Calculated properties

Within r²SCAN, Li₂SO₄·H₂O [P2₁] is found to have a total magnetic moment per atom of 0.00 Bohr magnetons per atom.

Within r²SCAN, MoTi₃C₄ (011̄8) [R3̄m] is found to have a surface energy per unit area of 1.55 J m⁻².

Within r²SCAN, VAgCl₅ [P1̄] is found to have a V/N of 24.0 Å³/atom.

Within r²SCAN, Mn₂TiB₄ (1 1 4) [Immm] is found to have a work function φ of 4.39 eV.

Within HSE06, GaCuTeS [Cc] is found to have a V/N of 22.9 Å³/atom.

A (0 1 0)-oriented surface of brownmillerite (C4AF) was studied in r²SCAN, where its ionization potential equals 5.29 eV.

AgLiO₂ (1 1 0) [P2₁/c] was studied in r²SCAN (remark: perhaps lowered by a distortion), where its surface energy per unit area equals 1.00 J m⁻².

Within r²SCAN, the (0001) surface of MnCo3Ge2 [P-3m1] is found to have a surface energy per unit area of 1.22 J m⁻².

Within r²SCAN, ReMoV₂ [Fm3̄m] is found to have a shear elastic modulus of 118 GPa and a Young's modulus of 310 GPa.

Within r²SCAN+rVV10, VBO₄ [I4̄] is found to have a shear elastic modulus of 26 GPa and a Young's modulus of 55 GPa.

SrAs2O6 [P-31m] was studied in derived from diffusion Monte Carlo on cohesion (with LDA's fixed nodes) and from the RPA on formation and cohesion (on r²SCAN's orbitals), where its RPA underestimate of E_coh equals 0.20 eV atom⁻¹.

ScKO₂ [R3̄m] was studied in r²SCAN, where its energy of the chalcopyrite polymorph relative to this structure equals 100 meV/atom.